First-principles data

Within r2SCAN meta-GGA, TaNb6 (space group I4/mmm) (remark: metallic, and in good metals electrons carry most of the heat) is found to have a bulk modulus divided by modulus of rigidity of 6.49, a compressional wave velocity of 4.72 km s⁻¹, a S-wave velocity VS of 1.69 km s⁻¹, an average sound speed v_avg of 1.92 km s⁻¹, a TD of 218 K and an amorphous limit of the lattice thermal conductivity of 0.65 W/(m·K).
Within r2SCAN meta-GGA, Sr₃Al₂WO₉ (space group P-3m1) is found to have a bulk modulus divided by modulus of rigidity of 1.62, a compressional wave velocity of 7.15 km s⁻¹, a S-wave velocity VS of 4.16 km s⁻¹, an average sound speed v_avg of 4.61 km s⁻¹, a TD of 611 K and an amorphous limit of the lattice thermal conductivity of 1.7 W/(m·K).
Zn₂NBr (space group Pna2₁) was studied in r2SCAN meta-GGA, where its bulk modulus divided by modulus of rigidity equals 2.06, its compressional wave velocity equals 3.99 km s⁻¹, its S-wave velocity VS equals 2.17 km s⁻¹, its average sound speed v_avg equals 2.42 km s⁻¹, its TD equals 275 K and its amorphous limit of the lattice thermal conductivity equals 0.67 W/(m·K).
Within r2SCAN meta-GGA, LaAg₉Zn₃ (space group C2/m) (remark: metallic, and in good metals electrons carry most of the heat) is found to have a bulk modulus divided by modulus of rigidity of 3.58, a compressional wave velocity of 3.73 km s⁻¹, a S-wave velocity VS of 1.68 km s⁻¹, an average sound speed v_avg of 1.90 km s⁻¹, a TD of 215 K and an amorphous limit of the lattice thermal conductivity of 0.57 W/(m·K).
Sc₅TaN₆ (space group C2/m) was studied in r2SCAN meta-GGA (remark: metallic, and in good metals electrons carry most of the heat), where its bulk modulus divided by modulus of rigidity equals 1.29, its compressional wave velocity equals 8.86 km s⁻¹, its S-wave velocity VS equals 5.47 km s⁻¹, its average sound speed v_avg equals 6.03 km s⁻¹, its TD equals 805 K and its amorphous limit of the lattice thermal conductivity equals 2.2 W/(m·K).
MgZnNi₄O₈ (space group C2/m) was studied in r2SCAN+U, where its bulk modulus divided by modulus of rigidity equals 1.85, its compressional wave velocity equals 7.08 km s⁻¹, its S-wave velocity VS equals 3.97 km s⁻¹, its average sound speed v_avg equals 4.42 km s⁻¹, its TD equals 609 K and its amorphous limit of the lattice thermal conductivity equals 1.8 W/(m·K).
La₂RuIn₈ (space group P4/mmm) was studied in r2SCAN meta-GGA (remark: metallic, and in good metals electrons carry most of the heat), where its bulk modulus divided by modulus of rigidity equals 1.64, its compressional wave velocity equals 3.92 km s⁻¹, its S-wave velocity VS equals 2.27 km s⁻¹, its average sound speed v_avg equals 2.52 km s⁻¹, its TD equals 256 K and its amorphous limit of the lattice thermal conductivity equals 0.55 W/(m·K).
RhPd₃As₈ (space group R-3) was studied in r2SCAN meta-GGA (remark: metallic, and in good metals electrons carry most of the heat), where its bulk modulus divided by modulus of rigidity equals 2.40, its compressional wave velocity equals 5.05 km s⁻¹, its S-wave velocity VS equals 2.61 km s⁻¹, its average sound speed v_avg equals 2.93 km s⁻¹, its TD equals 332 K and its amorphous limit of the lattice thermal conductivity equals 0.83 W/(m·K).
NbMnRh₂ (space group P4/mmm) was studied in r2SCAN meta-GGA (remark: metallic, and in good metals electrons carry most of the heat), where its bulk modulus divided by modulus of rigidity equals 2.72, its compressional wave velocity equals 5.62 km s⁻¹, its S-wave velocity VS equals 2.79 km s⁻¹, its average sound speed v_avg equals 3.13 km s⁻¹, its TD equals 380 K and its amorphous limit of the lattice thermal conductivity equals 1.0 W/(m·K).
SrLa3Ru (space group Cmmm) was studied in r2SCAN meta-GGA (remark: metallic, and in good metals electrons carry most of the heat), where its bulk modulus divided by modulus of rigidity equals 2.11, its compressional wave velocity equals 2.95 km s⁻¹, its S-wave velocity VS equals 1.59 km s⁻¹, its average sound speed v_avg equals 1.77 km s⁻¹, its TD equals 157 K and its amorphous limit of the lattice thermal conductivity equals 0.30 W/(m·K).
SrAu₄Sn (space group F-43m) was studied in r2SCAN meta-GGA (remark: metallic, and in good metals electrons carry most of the heat), where its bulk modulus divided by modulus of rigidity equals 3.95, its compressional wave velocity equals 3.11 km s⁻¹, its S-wave velocity VS equals 1.35 km s⁻¹, its average sound speed v_avg equals 1.53 km s⁻¹, its TD equals 164 K and its amorphous limit of the lattice thermal conductivity equals 0.42 W/(m·K).
FeCr2Se4 (space group C2/m) was studied in r2SCAN meta-GGA, where its bulk modulus divided by modulus of rigidity equals 1.61, its compressional wave velocity equals 4.52 km s⁻¹, its S-wave velocity VS equals 2.64 km s⁻¹, its average sound speed v_avg equals 2.92 km s⁻¹, its TD equals 324 K and its amorphous limit of the lattice thermal conductivity equals 0.75 W/(m·K).
Within r2SCAN meta-GGA, Ni5GaP (space group P4/mmm) (remark: metallic, and in good metals electrons carry most of the heat) is found to have a bulk modulus divided by modulus of rigidity of 2.09, a compressional wave velocity of 6.40 km s⁻¹, a S-wave velocity VS of 3.46 km s⁻¹, an average sound speed v_avg of 3.86 km s⁻¹, a TD of 513 K and an amorphous limit of the lattice thermal conductivity of 1.5 W/(m·K).
Zr2PdAu3Al2 (space group P3m1) was studied in r2SCAN meta-GGA (remark: metallic, and in good metals electrons carry most of the heat), where its bulk modulus divided by modulus of rigidity equals 2.62, its compressional wave velocity equals 4.61 km s⁻¹, its S-wave velocity VS equals 2.32 km s⁻¹, its average sound speed v_avg equals 2.60 km s⁻¹, its TD equals 295 K and its amorphous limit of the lattice thermal conductivity equals 0.75 W/(m·K).
Within r2SCAN meta-GGA, CaMg3Ga2 (space group Immm) (remark: metallic, and in good metals electrons carry most of the heat) is found to have a bulk modulus divided by modulus of rigidity of 1.37, a compressional wave velocity of 5.35 km s⁻¹, a S-wave velocity VS of 3.26 km s⁻¹, an average sound speed v_avg of 3.60 km s⁻¹, a TD of 379 K and an amorphous limit of the lattice thermal conductivity of 0.83 W/(m·K).
Within r2SCAN meta-GGA, Ti3Mn2Fe (space group P4/mmm) (remark: metallic, and in good metals electrons carry most of the heat) is found to have a bulk modulus divided by modulus of rigidity of 1.00, a compressional wave velocity of 4.98 km s⁻¹, a S-wave velocity VS of 3.26 km s⁻¹, an average sound speed v_avg of 3.58 km s⁻¹, a TD of 446 K and an amorphous limit of the lattice thermal conductivity of 1.1 W/(m·K).
Within r2SCAN meta-GGA, MgNb₄O₁₀ (space group P1) is found to have a bulk modulus divided by modulus of rigidity of 2.02, a compressional wave velocity of 7.17 km s⁻¹, a S-wave velocity VS of 3.91 km s⁻¹, an average sound speed v_avg of 4.36 km s⁻¹, a TD of 570 K and an amorphous limit of the lattice thermal conductivity of 1.6 W/(m·K).
In the lab, CuI (zincblende, F-43m) shows a longitudinal speed of sound of 2.797 km/s (single crystal, 300 K, Hill average of single-crystal constants, ultrasonic pulse) and a Debye temperature of 181 K. β-copper iodide (space group P6₃mc) was studied in r2SCAN+rVV10, where its bulk modulus divided by modulus of rigidity equals 3.04, its compressional wave velocity equals 3.39 km s⁻¹, its S-wave velocity VS equals 1.62 km s⁻¹, its average sound speed v_avg equals 1.82 km s⁻¹, its TD equals 181 K and its amorphous limit of the lattice thermal conductivity equals 0.41 W/(m·K).
Within r2SCAN meta-GGA, Fe₂Al (space group Pnma) (remark: metallic, and in good metals electrons carry most of the heat) is found to have a bulk modulus divided by modulus of rigidity of 2.03, a compressional wave velocity of 6.19 km s⁻¹, a S-wave velocity VS of 3.37 km s⁻¹, an average sound speed v_avg of 3.76 km s⁻¹, a TD of 484 K and an amorphous limit of the lattice thermal conductivity of 1.3 W/(m·K).
Within r2SCAN meta-GGA, Ir₈Pd (space group I4/mmm) (remark: metallic, and in good metals electrons carry most of the heat) is found to have a bulk modulus divided by modulus of rigidity of 1.73, a compressional wave velocity of 5.41 km s⁻¹, a S-wave velocity VS of 3.09 km s⁻¹, an average sound speed v_avg of 3.43 km s⁻¹, a TD of 421 K and an amorphous limit of the lattice thermal conductivity of 1.1 W/(m·K).
Mg₂Pd₃ (space group C2/m) was studied in r2SCAN meta-GGA (remark: metallic, and in good metals electrons carry most of the heat), where its bulk modulus divided by modulus of rigidity equals 2.68, its compressional wave velocity equals 4.74 km s⁻¹, its S-wave velocity VS equals 2.37 km s⁻¹, its average sound speed v_avg equals 2.66 km s⁻¹, its TD equals 318 K and its amorphous limit of the lattice thermal conductivity equals 0.85 W/(m·K).
PtRuO₄ (space group P2₁/c) was studied in r2SCAN meta-GGA, where its bulk modulus divided by modulus of rigidity equals 2.62, its compressional wave velocity equals 6.52 km s⁻¹, its S-wave velocity VS equals 3.28 km s⁻¹, its average sound speed v_avg equals 3.68 km s⁻¹, its TD equals 497 K and its amorphous limit of the lattice thermal conductivity equals 1.5 W/(m·K).
CaSc₄In₅ (space group P4/mmm) was studied in r2SCAN meta-GGA (remark: metallic, and in good metals electrons carry most of the heat), where its bulk modulus divided by modulus of rigidity equals 2.54, its compressional wave velocity equals 4.09 km s⁻¹, its S-wave velocity VS equals 2.08 km s⁻¹, its average sound speed v_avg equals 2.33 km s⁻¹, its TD equals 242 K and its amorphous limit of the lattice thermal conductivity equals 0.56 W/(m·K).
Rh₂Pt₂Cu (space group C2/m) was studied in r2SCAN meta-GGA (remark: metallic, and in good metals electrons carry most of the heat), where its bulk modulus divided by modulus of rigidity equals 2.64, its compressional wave velocity equals 4.93 km s⁻¹, its S-wave velocity VS equals 2.47 km s⁻¹, its average sound speed v_avg equals 2.78 km s⁻¹, its TD equals 343 K and its amorphous limit of the lattice thermal conductivity equals 0.95 W/(m·K).